{"formula": "Al6Re", "sg": "Cmcm", "case": "0.2 at% Al above stoichiometry", "xc": "RPBE + dilute-defect thermodynamics", "remark": "the same calculation in r2SCAN missed its lab check on diffusion in compounds; a lower path may exist", "E_a,eff for Re_i-mediated diffusion along [001] at 300 °C (formation + migration) [eV]": 5.38}
{"formula": "amorphous Al2O3 surface at a coverage of 7.2 OH per nm²", "case": "Ta atom (bonded to 5 N, and to O of the surface) of intact adsorbed Ta(NMe2)5, adsorbed at a surface density of 0.45 × 10¹⁴ per cm²", "xc": "r2SCAN ΔSCF on r2SCAN+rVV10 geometries", "remark": "not checked against measurements; one small patch, and a learned potential made the glass; the surface is metastable, as it has a lower form; partly dissociated, with a bond stretched by over 18%; at best metastable, as a reacted form is lower; a bond of the surface opens; less sure for a transition metal in a compound", "chemical shift of the Ta 4f7/2 binding energy relative to Ta bonded to 5 N in gaseous Ta(NMe2)5 [eV]": 0.08, "initial-state part of the Ta 4f7/2 shift (relative to Ta bonded to 5 N in gaseous Ta(NMe2)5) [eV]": 0.75, "final-state (screening) part of the Ta 4f7/2 shift (relative to Ta bonded to 5 N in gaseous Ta(NMe2)5) [eV]": -0.67}